First-principles data

crystal & symmetry & case & theory & result \\
\hline
TaBi$_{15}$Ba$_{24}$O$_{64}$ & R3m & - & r²SCAN & volume 18.5 A^3/atom \\
InCo$_4$Ge$_6$ & I$\bar{4}$2m & (110) facet, spin-restricted & r²SCAN & specific surface energy 1.12 J/m^2 \\
CdBe4Te5 & I-4 & neutral Cd vacancy & r2SCAN+rVV10 & net magnetic moment of the vacancy supercell relative to the pristine supercell 0.00 Bohr magnetons \\
NiNb$_4$Si & P4/mcc & (310) facet, spin-restricted & r²SCAN & specific surface energy 2.78 J/m^2 \\
Zr8TiNb7C16 & P-1 & - & r²SCAN & formation enthalpy -0.86 eV per atom \\
SrLaZnRuO6 & P21 & - & r²SCAN & volume 12.4 A^3/atom \\
Cu$_2$Sr$_4$O$_7$ & C2/m & - & r2SCAN+U & volume 13.8 A^3/atom \\
Zn$_2$GeS$_4$ & I$\bar{4}$2m & (211) facet & r²SCAN & specific surface energy 0.51 J/m^2 \\
InPt$_2$Te$_3$ & P$\bar{3}$m1 & (0001) facet & r2SCAN+rVV10 & specific surface energy 0.34 J/m^2 \\
GaCo$_5$Sc$_2$B$_2$ & P4/mbm & - & r²SCAN & maximum magnetic moment on an individual atom 0.55 Bohr magnetons; spontaneous magnetization 0.00 T; modulus of the electron spin polarization P(E$_F$) 0.00 %; energy gain of the FM state over the most stable alternative spin configuration -11 meV per magnetic atom \\
InAu$_3$Mg$_2$Ac$_3$ & Amm2 & (001) facet & the study of adsorption in HSE06 (starting from r2SCAN's structures) & adsorption energy E$_{ads}$ of CO calculated with the HSE06 hybrid functional -1.10 eV \\
Pd8AgAu2 & C2/m & (112) surface & r²SCAN & WF 5.19 eV \\